Computed values

According to r2SCAN, a hole trapped by its own lattice distortion in AgZn2GaO4 (#121) has a trapping energy E_trap of 0.47 eV, a height of the level above the top of the valence band of 1.15 eV, a distortion energy E_dist of 0.68 eV and a migration barrier of 0.22 eV.
At the r2SCAN+rVV10 level, a self-trapped hole in PdSe2O5 (C2/c) (remark: no self-trapped carrier was found) shows a trapping energy E_trap of 0.00 eV.
At the r2SCAN level, a hole trapped by its own lattice distortion in delafossite silver indium oxide (#166) (remark: no self-trapped carrier was found) shows a trapping energy E_trap of 0.00 eV.
According to r2SCAN+rVV10, a hole trapped by its own lattice distortion in 1T-hafnium(IV) sulfide (remark: no self-trapped carrier was found) has a trapping energy E_trap of 0.00 eV.
At the r2SCAN level, a self-trapped hole in ZnGa2S4 (P-42m) (remark: no self-trapped carrier was found) shows a trapping energy E_trap of 0.00 eV.
At the r2SCAN+rVV10 level, a hole trapped by its own lattice distortion in ZnSnSbAs (#9) (remark: no self-trapped carrier was found) shows a trapping energy E_trap of 0.00 eV.
According to r2SCAN+rVV10, a hole trapped by its own lattice distortion in Ag2SnSe2S (#36) (remark: no self-trapped carrier was found) has a trapping energy E_trap of 0.00 eV.
According to r2SCAN+rVV10, a hole trapped by its own lattice distortion in Au3NbTe4 (#215) (remark: no self-trapped carrier was found) has a trapping energy E_trap of 0.00 eV.
According to r2SCAN+rVV10, electron self-trapping in Ge3TeSe2 (#156) (remark: no self-trapped carrier was found) has a trapping energy E_trap of 0.00 eV.
According to r2SCAN+rVV10, a hole trapped by its own lattice distortion in ordered GeSe0.75S0.25 (#2) (remark: no self-trapped carrier was found) has a trapping energy E_trap of 0.00 eV.
At the r2SCAN+rVV10 level, a self-trapped electron in AsO2 (Pnma) shows a trapping energy E_trap of 1.13 eV, an energy level below the conduction band minimum of 3.36 eV, a distortion energy E_dist of 2.23 eV and a migration barrier of 0.69 eV.
At the r2SCAN+rVV10 level, a hole trapped by its own lattice distortion in ordered Sb2Se0.75S2.25 (#2) (remark: no self-trapped carrier was found) shows a trapping energy E_trap of 0.00 eV.
At the r2SCAN level, a hole trapped by its own lattice distortion in Tm4O4(BO3)Cl (#14) shows a trapping energy E_trap of 0.88 eV, a height of the level above the top of the valence band of 2.43 eV and a distortion energy E_dist of 1.55 eV.
At the r2SCAN+rVV10 level, a hole trapped by its own lattice distortion in Rb2GeS3 (#12) shows a trapping energy E_trap of 0.33 eV, a height of the level above the top of the valence band of 1.18 eV and a distortion energy E_dist of 0.85 eV.
At the r2SCAN level, a self-trapped hole in T-YTaO4 (I41/a) shows a trapping energy E_trap of 0.48 eV, a height of the level above the top of the valence band of 1.70 eV, a distortion energy E_dist of 1.22 eV and a migration barrier of 0.12 eV.
According to r2SCAN, electron self-trapping in Ba4Sb6O19 (#197) (remark: no self-trapped carrier was found) has a trapping energy E_trap of 0.00 eV.
According to r2SCAN, a self-trapped electron in ScAl3N4 (Cm) has a trapping energy E_trap of 0.18 eV, an energy level below the conduction band minimum of 0.99 eV and a distortion energy E_dist of 0.81 eV.
At the r2SCAN+rVV10 level, a hole trapped by its own lattice distortion in diselenium pentoxide (Se2O5) (#14) shows a trapping energy E_trap of 0.74 eV, a height of the level above the top of the valence band of 2.14 eV and a distortion energy E_dist of 1.40 eV.
At the r2SCAN level, electron self-trapping in CaZn3O4 (#8) (remark: no self-trapped carrier was found) shows a trapping energy E_trap of 0.00 eV.
At the r2SCAN level, a hole trapped by its own lattice distortion in BaMgO2 (#63) shows a trapping energy E_trap of 0.39 eV, a height of the level above the top of the valence band of 1.17 eV and a distortion energy E_dist of 0.78 eV.
According to r2SCAN, electron self-trapping in CuNbO3 (#14) (remark: no self-trapped carrier was found) has a trapping energy E_trap of 0.00 eV.
At the r2SCAN level, a hole trapped by its own lattice distortion in monazite-type strontium selenate shows a trapping energy E_trap of 1.01 eV, a height of the level above the top of the valence band of 2.79 eV and a distortion energy E_dist of 1.78 eV.
According to r2SCAN+rVV10, a hole trapped by its own lattice distortion in (pentafluorophenyl)silver(I) (AgC6F5) (#63) (remark: no self-trapped carrier was found) has a trapping energy E_trap of 0.00 eV.
According to r2SCAN, a hole trapped by its own lattice distortion in barium zinc fluoride (BaZnF4) (#36) has a trapping energy E_trap of 1.40 eV, a height of the level above the top of the valence band of 3.17 eV, a distortion energy E_dist of 1.77 eV and a migration barrier of 0.38 eV.